First-principles data

baddeleyite (zirconia), V_O–Al_Zr center, lowest-energy configuration for each charge state / DFT-r2SCAN (remark: its two charges lie on unlike sites or axes; not checked against measurements) / (1−/0) charge transition level above the VBM 3.81 eV / ∂(ε(0/-1) − E_VBM)/∂P -8 meV/GPa / d(EC − ET)/dp, 0/-1 level 8 meV/GPa
Si-doped InAs (F-43m, 6.6×10²⁰ cm⁻³, 3.7% of In sites substituted), periodically arranged neutral impurities, cell dimensions from r2SCAN+rVV10 for the undoped crystal, no spin-orbit interaction / TASK on r2SCAN geometries (remark: the same calculation in HSE06 missed its lab check) / calculated Eg(doped) − Eg(undoped), taken between host-like band edges -0.130 eV